Calculated properties

ordered TaSe₀.₂₅S₂.₇₅ (Pm, No. 6) by MVS → computed band gap 0.2 eV
Si₂C(110) slab (I4₁/amd, No. 141), 8.0 Å film by HSE06 → computed band gap 0.0 eV
PtNiAl₂(110) slab (Fm-3m, No. 225), 6.3 Å film by HSE06 → computed band gap 0.0 eV
Zr₄CoAg (P4/mmm, No. 123) by vdW-DF-C09 → computed band gap 0.0 eV